DFT results

formula	space group	case	measured	theory	remark	result
orthorhombic Rb2PdCl3I	Amm2	-	-	r²SCAN	-	heat of formation -1.54 eV/atom
orthorhombic Ru2Ni3Si5	Cmmm	-	-	HSE	-	average volume per atom 11.5 Å³/atom
tetragonal La2Cr4Si3GeC2	I4mm	-	-	GGA-PBEsol	-	ρ_calc 6.459 g/cm3; average nearest-neighbor distance 2.261 Å; cell parameter a 5.623 Å; cell length c 10.84 Å; mean interatomic distance between silicon and its 14 nearest neighbouring atoms 2.864 Å; mean interatomic distance between germanium and its 14 nearest neighbouring atoms 2.886 Å
NbCrN	P4/nmm	Pb substituting for Nb, 1 in 8	-	HSE	-	density of electronic states g(E) within roughly 0.4 eV on either side of the Fermi level 0.286 states/eV per atom
rhombohedral Co3Ga4	R-3m	(0001) surface plane, d_slab = 12.8 Å	-	v2-sregTM	-	workfunction 4.74 eV
monoclinic Cu2I3	Cc	Hg substituting for Cu (Hg_Cu) (site 2 of 2), substituted fraction x = 1/12	-	r²SCAN	-	substitution energy E_sub -0.30 eV
chalcopyrite copper indium selenide	I-42d	Ta substituting for In (Ta_In), substituted fraction x = 1/8	undoped CuInSe2 (chalcopyrite, I-42d): band gap = 1.02 eV	HSE	doubtful: the moment doesn't fit the electron count, so bands are partly filled on this k-mesh	theoretical maximum bandgap in the neighbourhood of the Fermi energy 0.463 eV; theoretical HOMO-LUMO gap 0.000 eV; net μ_spin per cell 1.75 Bohr magnetons; largest local magnetic moment (spin contribution) 1.062 Bohr magnetons
Na3GaH6	Fm-3m	-	-	GGA-PBEsol	-	average volume per atom 11.6 Å³/atom
W2MoS4Te2	-	neutral S vacancy (V_S) (site 4 of 4) in a sheet, 27 atoms/cell	-	HSEsol	doubtful	electron affinity 3.67 eV
triclinic La3Ga3Al	P-1	neutral Al-on-Ga antisite defect (Al_Ga) (next to 1 Al and 1 Ga), vs. pure elements, 28 atoms/cell	-	r²SCAN	-	energy of formation 0.57 eV
HfPtS3Se	-	P substituting for Se (P_Se) in a sheet, doped with 16.7% phosphorus	-	GGA-PBEsol	-	net μ_spin per cell 1 Bohr magnetons; largest local magnetic moment (spin contribution) 0.353 Bohr magnetons
triclinic BaSr2CrF8	P-1	(110) surface plane, d_slab = 10.6 Å	-	MACE-MPA-0 (machine-learned potential)	-	surface formation energy 0.30 J m-2
tetragonal LaPd4Sn2	I4/mcm	(101) surface plane, d_slab = 11.7 Å	-	HSE	-	workfunction 4.03 eV
monoclinic AsSe2	C2/m	-	-	r2SCAN+D3(BJ)	-	cell parameter a 15.68 Å; b-axis length 3.849 Å; cell length c 12.02 Å; ρ_calc 5.216 g/cm3; average nearest-neighbor distance 2.382 Å; conventional-cell β 125.2 °
trigonal BaSrMgH6	P3m1	-	-	WC	doubtful: it includes the strain energy of another functional's geometry	heat of formation -0.59 eV/atom
orthorhombic Cs2Ni3Te4	Fmmm	(110) surface plane, d_slab = 5.7 Å	-	TM	doubtful: it includes the strain energy of another functional's geometry	surface formation energy 0.57 J m-2